Simulation summary

ZnCd2MgSe4 (space group P3m1) / HSE (remark: doubtful: it includes the strain energy of another functional's geometry) / E_f: -0.93 eV atom⁻¹
Cd4Sr2Ba2Si3Ge (space group I4mm) / BLYP (remark: doubtful: it includes the strain energy of another functional's geometry) / E_f: -0.31 eV atom⁻¹
RuCu (space group P4mm) / r2SCAN+SOC / E_f: 0.24 eV atom⁻¹
CdKP (space group P6_3/mmc) / vdW-DF / E_f: -0.47 eV atom⁻¹
ZrSn3Se8 (space group R-3m) / MACE-MPA-0 (machine-learned potential) (remark: doubtful: it includes the strain energy of another functional's geometry) / E_f: -0.56 eV atom⁻¹
ScGa2AlSb4 (space group C2/m) / DFT-LDA (remark: doubtful: it includes the strain energy of another functional's geometry) / E_f: -0.14 eV atom⁻¹
Ga2AgMo (space group P4/mmm) / SCAN / E_f: 0.02 eV atom⁻¹
BiLi2SbTe4 (space group P2/m) / DFT-LDA (remark: doubtful: it includes the strain energy of another functional's geometry) / E_f: -0.47 eV atom⁻¹